First-principles data

r²SCAN+D3(BJ) gives monoclinic C₂₂H₁₈N₄O₆S₂ in P2₁/c (+0.5% uniaxial strain along [100]) (remark: doubtful) an electron effective mass of 5.18 electron masses.
SevenNet-l3i5 (machine-learned potential) predicts that Mn3Cu2Zn3 in Immm has a volume of 13.1 Å³ per atom.
PET-OMat-S (machine-learned potential) predicts that orthorhombic Ag₃CuLaSi₂ in Amm2 (+1.5% biaxial strain in the (001) plane) has an energy relative to the unstrained cell of 2.483 meV/atom and a mean in-plane stress, positive in tension of 1.382 GPa.
v2-sregTM gives tetragonal Al₆In₄TiHf in I4̄2m a density of states within about 0.4 eV of the Fermi level of 0.491 states/eV per atom.